First-principles data

Pt3Cu2In (space group C2/m); r2SCAN meta-GGA; lattice parameter a: 4.070 Å; lattice constant b: 12.16 Å; cell parameter along the c axis: 7.138 Å
(110)-oriented monoclinic Ta2Se3 surface (space group P2_1/m), 5.9 Å thick layer; DFT-LDA; electron affinity: 4.56 eV
HfPt2S6 (space group R-3), sheet, 1 layer; rVV10; enthalpy of formation: -0.72 eV atom⁻¹
monoclinic Hg3Te2Se (space group Pm); GGA-PBEsol; atomic volume: 32.8 Å³/atom
NaSO2Br (space group P21/m), (010) surface, 5.5 Å film; r2SCAN meta-GGA; calculated smallest valence-to-conduction band gap at the same k-point: 2.431 eV
monoclinic Na2Li2HfO4 (space group C2/m), neutral missing Li atom (V_Li), supercell of 27 atoms; r2SCAN meta-GGA; average nearest-neighbor outward relaxation at the defect site: 0.119 Å; maximum atomic displacement in the host lattice: 0.171 Å
tetragonal Ti8TaWCo6 (space group I4/mmm); EAM (force field); polycrystalline transverse sound velocity: 2.371 km/s; elastic-constant Debye temperature TD: 321.9 K
monoclinic In7GaS8 (space group Cm); rev-vdW-DF2; enthalpy of formation: -0.61 eV atom⁻¹
Mg3Au2Ge4 (space group C2/m); MACE-MPA-0 (machine-learned potential); atomic volume: 19.7 Å³/atom
tetragonal SrTiO3 (space group I4/mcm), Se substituting for Ti, 1 in 8; r2SCAN+rVV10; substitutional energy: 9.60 eV
monoclinic Co2PdPtNi5 (space group Cm); SevenNet-0 (machine-learned potential); Hill shear modulus: 65.46 GPa; Young's modulus (Voigt–Reuss–Hill average): 179.8 GPa; maximum zone-centre phonon frequency ω_max of the modelled cell: 263.8 1/cm; enthalpy of mixing ΔH_mix from the C2/m end members Co2Pt2Ni5 and Co2Pd2Ni5: -5.254 meV atom⁻¹; Poisson's ratio from the Hill-averaged bulk and shear moduli: 0.374; isotropic aggregate VP: 5.432 km/s
tetragonal YBiV2O8 (space group I-4m2); GGA-PBEsol; atomic volume: 13.7 Å³/atom
trigonal Al4Se3SCl4 (space group P3m1); PBEsol+D3 (remark: doubtful: it includes the strain energy of another functional's geometry); enthalpy of mixing ΔH_mix from the P3m1 end members AlSCl and AlSeCl: 1.871 meV atom⁻¹
orthorhombic MgZrNi2 (space group Amm2); r2SCAN meta-GGA; electronic DOS in a window of about ±0.2 eV centered on the Fermi energy: 0.653 states/eV per atom; average Fermi velocity: 3.284 10⁵ m/s
trigonal CsAgSnCl6 (space group P312), neutral Cu in an interstitial position (Cu_i), supercell of 27 atoms; HSE06 hybrid DFT; maximum atomic displacement in the host lattice: 0.974 Å
InGaSTe (space group R3m); r2SCAN+D3(BJ); lattice parameter a: 3.987 Å; cell parameter along the c axis: 24.83 Å; D_calc: 5.016 g/cc; ⟨dNN⟩: 2.588 Å; average interlayer distance d: 8.277 Å
trigonal LiRhSe2 (space group P-3m1), neutral Ar in an interstitial position (Ar_i), supercell of 36 atoms; SCAN; median ħω of optical transitions: 2.539 eV
tetragonal BaSr2CaO4 (space group P4/mmm); HSE06 hybrid DFT; atomic volume: 17.6 Å³/atom
orthorhombic AgHS (space group Aem2), ultrathin sheet, 4 layers thick; r2SCAN+D3(BJ); ionization potential (IP): 5.43 eV
(11-20)-oriented hexagonal YCuP surface (space group P-6m2), 7.8 Å thick layer; v2-sregTM; calculated band gap Eg: 0.00 eV
trigonal La3RhAg2In3 (space group P31m), Sn incorporated on the In sublattice (Sn_In), sublattice concentration 1/9; r2SCAN meta-GGA; electronic DOS in a window of about ±0.4 eV centered on the Fermi energy: 0.799 states/eV per atom
cubic Nb6PtAl (space group Pm-3); r2SCAN meta-GGA; enthalpy of formation: -0.37 eV atom⁻¹
InGa2AlP4 (space group P3m1), Tl substituting for In, 1 in 4; optB88-vdW (remark: doubtful: it includes the strain energy of another functional's geometry); substitutional energy: 1.12 eV
In5Cl3I2 (space group C2/m), (100) surface, 6.3 Å film; GGA-PBEsol; electron affinity: 3.08 eV
MgAu14Cu (space group P4/mmm), Zn substituting for Au (site 4 of 5), 1 in 28; GGA-PBEsol; substitutional energy: -0.27 eV
Sr3Ga3N5 (space group P-1), neutral N vacancy (site 2 of 5), 44-atom cell, from the pure elements; r2SCAN+D3(BJ); E_form: 2.70 eV
(001)-oriented triclinic Au8ZnAl2 surface (space group P-1), 13.2 Å thick layer; GGA-PBEsol; specific surface energy: 1.08 J/m²
tetragonal Pt2Pd8MgInGe2 (space group I4/mmm); PET-OMat-S (machine-learned potential); Hill shear modulus: 48.27 GPa; Young's modulus (Voigt–Reuss–Hill average): 130.2 GPa; maximum zone-centre phonon frequency ω_max of the modelled cell: 249.2 1/cm; enthalpy of mixing ΔH_mix from the P4/mmm end members PtPd4InGe and PtPd4MgGe: -1.599 meV atom⁻¹; Poisson's ratio from the Hill-averaged bulk and shear moduli: 0.348; isotropic aggregate VP: 4.338 km/s
(100)-oriented monoclinic Eu5Pd2 surface (space group C2/c), 8.2 Å thick layer; GGA-PBEsol; specific surface energy: 0.70 J/m²
tetragonal TiRhCo2 (space group P4/mmm), Ir incorporated on the Rh sublattice (Ir_Rh), sublattice concentration 1/8; r2SCAN meta-GGA; electronic DOS in a window of about ±0.4 eV centered on the Fermi energy: 1.099 states/eV per atom
orthorhombic BaCu3O4 (space group Cmmm); r2SCAN meta-GGA; electronic DOS in a window of about ±0.4 eV centered on the Fermi energy: 0.051 states/eV per atom; spin polarisation of the electronic states near the Fermi level: 48.54 %; max. atomic spin moment ms: 0.567 Bohr magnetons
orthorhombic SrCu2O3 (space group Cmmm); OFR2; electronic DOS in a window of about ±0.4 eV centered on the Fermi energy: 0.309 states/eV per atom